{"compound": "niobium at the Σ3 (111)[11̄0] symmetric tilt grain boundary in fcc copper", "system": "one solute atom per 0.66 nm²", "method": "DFT (PBEsol)", "remark": "only its sign in r2SCAN was checked against measurements", "Rice-Wang change in work of separation per solute atom, solute at its most stable site on either fracture surface (negative if embrittling) [eV]": -0.04}
{"compound": "bare monoclinic HfO2(001)", "system": "reacted BF3 (split into BF2 (on Hf and O) and F (on Hf)), coverage 0.95 per nm²", "method": "r2SCAN on r2SCAN+rVV10 geometries", "remark": "the surface is metastable, as it has a lower form; other products may be lower", "ΔE_vac (adsorbate-covered minus adsorbate-free surface) [eV]": 0.74}
{"compound": "layered hexagonal (held flat) ZnS with Ca on 8.33% of the cation sites", "system": "stress-free, one quasi-random Zn44Ca4S48 cell", "method": "DFT (r2SCAN)", "remark": "not checked against measurements", "lattice parameter a [Å]": 3.992, "lattice parameter c [Å]": 5.970}
{"compound": "m-ZrO₂", "system": "C substitutional on O adjacent to a Ca substitutional on Zr, charge -1, spin 1/2, on the O site with 3 Zr at a mean 2.09 Å, about C1 symmetry, nucleus: Zr with 6 O at 2.05 to 2.31 Å and 1 C at 2.25 Å, 2.25 Å from the atom with the most spin", "method": "DD-PBE0 on HSE06 geometries", "net spin within the atom's Voronoi cell [electrons]": 0.019}
{"compound": "reaction 1/2 [Cu(iPr-amd)]2(g) + 3 Al(C2H5)3(g) → CuAl2(s) + Al(iPr-amd)(C2H5)2(g) + 7/2 C2H4(g) + 7/2 C2H6(g)", "system": "iPr-amd: N,N'-diisopropylacetamidinate", "method": "RPBE//rev-vdW-DF2", "remark": "this method missed its lab check, putting depositions too far uphill", "ΔE_elec of reaction [eV]": -2.50, "reaction free energy at 200 °C with each gas at 1 bar [eV]": -5.24, "reaction free energy at 300 °C with each gas at 1 bar [eV]": -5.78, "reaction free energy at 400 °C with each gas at 1 bar [eV]": -6.31}
{"compound": "RuSi", "space_group": "Pm-3m", "system": "dissolved Fe, rich limits set by the pure elements or spontaneous vacancies, ignoring other compounds", "method": "PBEsol on r2SCAN geometries", "remark": "the same calculation in r2SCAN missed its lab check; this route is in doubt", "equilibrium E_a for Ru-vacancy-assisted diffusion from the ground-state site, Ru-rich [eV]": 5.31, "Q (V_Ru mechanism, equilibrium, Si-rich, from the most stable site) [eV]": 4.39}
{"compound": "c-BN", "system": "O substitutional on N adjacent to a Si substitutional on B, charge +1, spin 1/2, about Cs symmetry, nucleus: B with 4 N at 1.55 to 1.57 Å, 2.39 Å from the atom with the most spin, mean of 2 alike", "method": "hybrid DFT (HSE06)", "remark": "this charge is never the stable one", "net spin within the atom's Voronoi cell [electrons]": 0.020, "s-orbital spin population in the atom's PAW sphere [electrons]": 0.003, "l = 1 component of the spin population in the atom's PAW sphere [electrons]": 0.010}
{"compound": "(101̄0) surface of β-phase Si₃N₄, originally clean, then O-substituted (2 N replaced by 3 O, 6.0 per nm²)", "system": "recoil ejection of SiO3 from the surface, kick along the outward normal to the group SiO3 as a whole with ligands that it shared with its neighbours, which has 1 Si-O and 3 O-Si bonds to the surface and whose Si lies 2.42 Å below the highest atom, 1.32 nm² cell at 0 K, one trajectory after a recoil of 29.67 eV, the departing fragment being the kicked atoms with any ligands that hung on them, less any that have broken away", "method": "r2SCAN molecular dynamics", "Δz(t = 6.35 fs) of the outgoing fragment [Å]": 0.54, "Δz(t = 13.17 fs) of the outgoing fragment [Å]": 1.05, "Δz(t = 20.13 fs) of the outgoing fragment [Å]": 1.50, "Δz(t = 29.11 fs) of the outgoing fragment [Å]": 2.01, "Δz(t = 39.53 fs) of the outgoing fragment [Å]": 2.51, "Δz(t = 53.08 fs) of the outgoing fragment [Å]": 3.00}
{"compound": "ZnO", "system": "N substitutional on O adjacent to a Zn vacancy, net spin 0 μB at charge +3 and 1 μB at charge +2, in a metastable form at charge +2", "method": "DFT (r2SCAN)", "remark": "it has rearranged away from the named sites; the same atoms are lower as another defect; one charge is never the lowest (negative U); this method missed its lab check", "trap level E_t − E_v (3+/2+) [eV]": 0.38, "trap depth E_c − E_t (3+/2+) [eV]": 0.88}
{"compound": "a-InGaZnO₄ (6.9 OH/nm²)", "system": "band of the rock of CH3 bonded to N (mixed with the umbrella of CH3 bonded to Si; the highest in wavenumber of 4 such; one mode per cell) at the reacting site before the step O-H* + O-SiMe2(NMe2)* → (O)2SiMe2* + HNMe2 (earlier: SiMe2(NMe2)2 binds at O-H and loses NMe2 as HNMe2), 1.2 nm² cell", "method": "DFT (PBEsol)", "remark": "not checked against measurements; one small patch, and a learned potential made the glass", "IR intensity per cell with the field normal to the surface [km/mol]": 0.1}
{"compound": "bare rutile GeO2(110)", "system": "recoil ejection of Ge from the surface, kick along the outward normal to the Ge atom, which has 5 Ge-O bonds to the surface and lies 1.48 Å below the highest atom, 1.07 nm² cell at 0 K", "method": "r2SCAN molecular dynamics", "remark": "not checked against measurements", "threshold energy for recoil ejection [eV]": 15.4, "E_th(recoil)/E_removal(frozen atoms)": 1.02}
{"compound": "short-circuited Mo(110)/Pca2_1-Hf₀.₅Zr₀.₅O₂(001)/Mo(110) heterostructure", "system": "8 cation planes thick, ordered alloy, bcc Mo strained to fit the film, abrupt single-domain model, polarization counted from cubic fluorite, with Ru in place of the metal of the electrode's first plane at its top interface, polarized away from the top interface", "method": "r2SCAN+rVV10", "remark": "not checked against measurements", "shift of the top interface's electron barrier from the unmodified interface's [eV]": 0.30}
{"compound": "O₂ dissociation (O₂* → 2 O*) on Ir(211) with 1.6 preadsorbed Cp ligands per nm²", "system": "1.82 nm² cell", "method": "harmonic transition-state theory on r2SCAN+rVV10//rev-vdW-DF2", "remark": "the same calculation in rev-vdW-DF2 missed its lab check on clean surfaces' barriers", "log10(k_f/s⁻¹) at 200 °C": 12.6, "log10(k_f/s⁻¹) at 300 °C": 12.7, "log10(k_f/s⁻¹) at 400 °C": 12.7, "log10 k_b (s⁻¹ per site, unit coverages) at 300 °C": -11.4}
{"compound": "amorphous InGaZnO_x (In/Ga/Zn molar ratio 1/4/1)", "system": "O atom (bonded to 1 In, 1 Ga and 1 Zn; 2.69 Å from the defect) at interstitial H (charge -1; as H on metal; nearest metals Ga at 1.8 Å, In at 1.9 Å, Ga at 2.8 Å, Ga at 3.0 Å and Zn at 3.2 Å)", "method": "DFT (r2SCAN)", "remark": "not checked against measurements; a learned potential made the glass; usually not the lowest form at this charge; without the cell's charged background, about 0.2 eV higher per unit of positive charge; with the core hole its sign may differ", "initial-state contribution to the O 1s binding energy shift from the average over O atoms in the defect-free film [eV]": -0.62, "O 1s binding energy shift in the initial-state approximation, relative to the same atom without the defect [eV]": -0.19}
{"compound": "Ga vacancy near the Al₂O₃/In₀.₅Ga₀.₅As(110) interface", "system": "1.0 Å into the In0.5Ga0.5As from interface 1, the upper (110) face of In0.5Ga0.5As against Al2O3, at a site bonded to 3 As + 1 O", "method": "hybrid DFT (HSE06)", "remark": "one site in one model; one charge is only metastable; includes a wider rearrangement of the stack; the carrier is trapped on other atoms nearby; not converged with the cell's size; this method missed its lab check; includes rebonding", "ε_vert(-2→-1) − E_VBM(In₀.₅Ga₀.₅As) [eV]": 0.31, "energy gained by relaxing the defect in charge state -1 from the geometry of charge state -2 [eV]": 0.83, "configuration coordinate displacement ΔQ for the -1/-2 transition [amu^½ Å]": 22.1}
{"compound": "amorphous gallium zinc oxide with an atomic Ga:Zn ratio of 1:1", "system": "Ga atom (bonded to 4 O; 3.76 Å from the defect) at interstitial H (charge -1; as a hydroxyl; nearest metals Zn at 2.5 Å, Ga at 2.6 Å, Ga at 2.6 Å, Zn at 2.7 Å and Zn at 2.9 Å)", "method": "LAK on r2SCAN geometries", "remark": "such values missed their lab check; a learned potential made the glass; metals trap two of the electrons", "⁷¹Ga quadrupole coupling C_Q (eQV_zz/h) [MHz]": -16.1}